First-principles data

SrTb2O4 (space group No. 62) by DFT (r2SCAN) -> electron polaron coupling constant α 2.83, polaronic binding energy of a conduction electron 177 meV, electron polaron effective mass 1.4 m0, effective LO phonon energy ħω_LO 61 meV